Sc<sub>4</sub>Ir<sub>7</sub>Ge<sub>6</sub> (Im-3m), at the r2SCAN equilibrium geometry
functional: HSE06 + Boltzmann transport with a constant relaxation time
remark: the same calculation in r2SCAN missed its lab check on Hall coefficients for a constant mean free path
ordinary Hall coefficient R<sub>0</sub> in the weak-field limit at 295 K (negative for electron-like carriers): -2.64 ×10⁻¹⁰ m³/C

ZrTi<sub>2</sub>O (Cmmm), geometry optimized at the r²SCAN level, axis convention c < a < b
functional: r²SCAN + Boltzmann transport with a constant mean free path
remark: this method missed its lab check; the mean Hall coefficient's sign depends on the scattering that is assumed; the bands' parts of the mean Hall coefficient nearly cancel, so unequal scattering could change even its sign
low-field Hall coefficient R<sub>0</sub> for H ∥ a at T = 295 K: 0.750 ×10⁻¹⁰ m³/C
ordinary R<sub>H</sub> at 295 K (H ∥ b, low-field limit, negative if electron-like): 1.08 ×10⁻¹⁰ m³/C
initial slope dρ_H/dB of the ordinary Hall resistivity at 295 K for B ∥ c (negative if electron-like): -2.28 ×10⁻¹⁰ m³/C
directionally averaged low-field Hall coefficient R<sub>0</sub> at T = 295 K: -0.149 ×10⁻¹⁰ m³/C

YRhSn (P-62m), at the r2SCAN equilibrium geometry
functional: LAK + Boltzmann transport with a constant mean free path
remark: the same calculation in r2SCAN missed its lab check; a component's sign depends on the scattering that is assumed; so anisotropic that a polycrystal's value can lie far from the mean
low-field Hall coefficient R<sub>0</sub> for H ∥ a at T = 295 K: 0.129 ×10⁻¹⁰ m³/C
initial slope dρ_H/dB of the ordinary Hall resistivity at 295 K for B ∥ c (negative if electron-like): 10.4 ×10⁻¹⁰ m³/C
directionally averaged low-field Hall coefficient R<sub>0</sub> at T = 295 K: 3.56 ×10⁻¹⁰ m³/C

ZrNiH3 (Cmcm), r2SCAN structure, axes a < c < b
functional: PBEsol + Boltzmann transport with a constant relaxation time
remark: the same calculation in r2SCAN missed its lab check on Hall coefficients for a constant mean free path; a component's sign depends on the scattering that is assumed
low-field Hall coefficient R<sub>0</sub> for H ∥ a at T = 295 K: 0.049 ×10⁻¹⁰ m³/C
ordinary R<sub>H</sub> at 295 K (H ∥ b, low-field limit, negative if electron-like): -0.199 ×10⁻¹⁰ m³/C
initial slope dρ_H/dB of the ordinary Hall resistivity at 295 K for B ∥ c (negative if electron-like): 2.04 ×10⁻¹⁰ m³/C
directionally averaged low-field Hall coefficient R<sub>0</sub> at T = 295 K: 0.629 ×10⁻¹⁰ m³/C

D022 Al<sub>3</sub>Nb, at the r2SCAN equilibrium geometry
functional: PBEsol + Boltzmann transport with a constant relaxation time
remark: the same calculation in r2SCAN missed its lab check on Hall coefficients for a constant mean free path; the mean Hall coefficient's sign depends on the scattering that is assumed
low-field Hall coefficient R<sub>0</sub> for H ∥ a at T = 295 K: -53.9 ×10⁻¹⁰ m³/C
initial slope dρ_H/dB of the ordinary Hall resistivity at 295 K for B ∥ c (negative if electron-like): 49.7 ×10⁻¹⁰ m³/C
directionally averaged low-field Hall coefficient R<sub>0</sub> at T = 295 K: -19.4 ×10⁻¹⁰ m³/C

CaZnSn (P6<sub>3</sub>/mmc), at the r2SCAN equilibrium geometry
functional: r²SCAN with spin–orbit coupling + Boltzmann transport with a constant mean free path
remark: the same calculation in r2SCAN missed its lab check; the mean Hall coefficient's sign depends on the scattering that is assumed; so anisotropic that a polycrystal's value can lie far from the mean
low-field Hall coefficient R<sub>0</sub> for H ∥ a at T = 295 K: -74.0 ×10⁻¹⁰ m³/C
initial slope dρ_H/dB of the ordinary Hall resistivity at 295 K for B ∥ c (negative if electron-like): -18.5 ×10⁻¹⁰ m³/C
directionally averaged low-field Hall coefficient R<sub>0</sub> at T = 295 K: -55.5 ×10⁻¹⁰ m³/C

Mg<sub>3</sub>Pt<sub>2</sub>Al (Fd-3m), at the r2SCAN equilibrium geometry
functional: r²SCAN with spin–orbit coupling + Boltzmann transport with a constant relaxation time
remark: the same calculation in r2SCAN missed its lab check on Hall coefficients for a constant mean free path
ordinary Hall coefficient R<sub>0</sub> in the weak-field limit at 295 K (negative for electron-like carriers): 1.03 ×10⁻¹⁰ m³/C

Zr5InPb3 (P63/mcm), r2SCAN structure
functional: r²SCAN with spin–orbit coupling + Boltzmann transport with a constant mean free path
remark: the same calculation in r2SCAN missed its lab check; so anisotropic that a polycrystal's value can lie far from the mean
low-field Hall coefficient R<sub>0</sub> for H ∥ a at T = 295 K: -1.72 ×10⁻¹⁰ m³/C
initial slope dρ_H/dB of the ordinary Hall resistivity at 295 K for B ∥ c (negative if electron-like): -4.73 ×10⁻¹⁰ m³/C
directionally averaged low-field Hall coefficient R<sub>0</sub> at T = 295 K: -2.72 ×10⁻¹⁰ m³/C

CaRh<sub>2</sub>B<sub>2</sub> (Fddd), r²SCAN geometry, a < b < c setting
functional: HSE06 + Boltzmann transport with a constant mean free path
remark: the same calculation in r2SCAN missed its lab check
low-field Hall coefficient R<sub>0</sub> for H ∥ a at T = 295 K: 22.9 ×10⁻¹⁰ m³/C
ordinary R<sub>H</sub> at 295 K (H ∥ b, low-field limit, negative if electron-like): 7.21 ×10⁻¹⁰ m³/C
initial slope dρ_H/dB of the ordinary Hall resistivity at 295 K for B ∥ c (negative if electron-like): -10.9 ×10⁻¹⁰ m³/C
directionally averaged low-field Hall coefficient R<sub>0</sub> at T = 295 K: 6.41 ×10⁻¹⁰ m³/C

Nb<sub>5</sub>Se<sub>4</sub> (I4/m), at the r2SCAN equilibrium geometry
functional: LAK + Boltzmann transport with a constant mean free path
remark: the same calculation in r2SCAN missed its lab check
low-field Hall coefficient R<sub>0</sub> for H ∥ a at T = 295 K: -1.74 ×10⁻¹⁰ m³/C
initial slope dρ_H/dB of the ordinary Hall resistivity at 295 K for B ∥ c (negative if electron-like): -7.27 ×10⁻¹⁰ m³/C
directionally averaged low-field Hall coefficient R<sub>0</sub> at T = 295 K: -3.58 ×10⁻¹⁰ m³/C

Nb2CAs MAX phase (P63/mmc), r2SCAN structure
functional: r²SCAN + Boltzmann transport with a constant mean free path
remark: this method missed its lab check
low-field Hall coefficient R<sub>0</sub> for H ∥ a at T = 295 K: -0.370 ×10⁻¹⁰ m³/C
initial slope dρ_H/dB of the ordinary Hall resistivity at 295 K for B ∥ c (negative if electron-like): -1.98 ×10⁻¹⁰ m³/C
directionally averaged low-field Hall coefficient R<sub>0</sub> at T = 295 K: -0.907 ×10⁻¹⁰ m³/C

Ba<sub>2</sub>BiSb<sub>2</sub> (Immm), r²SCAN geometry, a < b < c setting
functional: PBEsol + Boltzmann transport with a constant mean free path
remark: the same calculation in r2SCAN missed its lab check; without dispersion, so weakly bound layers or chains may lie too far apart; a component's sign depends on the scattering that is assumed; so anisotropic that a polycrystal's value can lie far from the mean
low-field Hall coefficient R<sub>0</sub> for H ∥ a at T = 295 K: 1.30 ×10⁻¹⁰ m³/C
ordinary R<sub>H</sub> at 295 K (H ∥ b, low-field limit, negative if electron-like): 23.1 ×10⁻¹⁰ m³/C
initial slope dρ_H/dB of the ordinary Hall resistivity at 295 K for B ∥ c (negative if electron-like): 8.46 ×10⁻¹⁰ m³/C
directionally averaged low-field Hall coefficient R<sub>0</sub> at T = 295 K: 10.9 ×10⁻¹⁰ m³/C